When the (110) Ni4ZnAl3 surface (space group P4/mmm) (10.1 Å film) is calculated with r2SCAN, the mean distance to the nearest neighbour is 2.428 Å, the distance between the film's outermost nuclei is 8.258 Å and the shortest distance between two atoms is 2.355 Å.
When a (11-20) film of TiAgIn (about 9 Å thick, with Au for the outermost Ag) is calculated with HSE12s, the theoretical band gap is 0.00 eV.
We ran PBEsol on a (101)-oriented film of Fe4CoSi (about 11 Å thick (on the ordered crystal's own axes), with Os for the outermost Fe) and found that its magnetic moment is 1.14 μB per atom.
When MgCrP2O7 (space group C2) is calculated with HSE06, the lattice constant a is 6.661 Å, the lattice constant b is 8.345 Å and the lattice constant c is 4.548 Å.
When the (001) NbRh surface (space group P2/m) (4.5 Å film) is calculated with PBEsol, the work function is 4.66 eV.
When a neutral C-on-N antisite in ZnCN2 (space group R-3m) (32-atom cell, from the pure elements) is calculated with PBEsol (remark: doubtful), the formation energy is 3.05 eV.
We ran r2SCAN on the (100) BaAu2BiSb surface (space group P4/nmm) (4.9 Å film) (remark: doubtful) and found that its work function is 3.33 eV.
When the neutral Zn vacancy (V_Zn) (next to 7 Ga and 3 Zn) in LaZn5Ga7 (space group C2) (26-atom cell) is calculated with HSEsol, the density of states within about 0.4 eV of the Fermi level is 0.293 states/eV per atom.
When YTi2Co2 (space group I4/mmm) is calculated with r2SCAN+rVV10, the density of states within about 0.4 eV of the Fermi level is 0.777 states/eV per atom.
When the (11-20) surface of CaYPd4Al2 (space group P-6m2) (4.3 Å film) is calculated with PBEsol, the work function is 3.77 eV.
When Cs6AlSb3 (space group P2_1/m) is calculated with r2SCAN, the theoretical band gap is 0.97 eV.
We ran r2SCAN+SOC on the (11-20) WMoAl2N4 surface (space group P3m1) (4.5 Å film) and found that its ionization energy is 3.56 eV.
We ran GW (G0W0@r2SCAN) on Ge3Si (space group Pmm2) and found that its theoretical smallest direct gap is 0.787 eV.
We ran r2SCAN on the neutral Sb vacancy (V_Sb) in Mg3Pd4Sb (space group R-3m) (32-atom cell) and found that its density of states within about 0.4 eV of the Fermi level is 0.363 states/eV per atom.
We ran EAM (force field) on ZrPdAg (space group P6_3/mmc) and found that its volume is 18.7 Å³ per atom.
We ran PBEsol on NiAuSn4 (space group P21/c) and found that its volume is 22.5 Å³ per atom.